Q: What does r2SCAN give for Fe53Rh (R32)?
A: The cell volume per atom is 12 Å³/atom.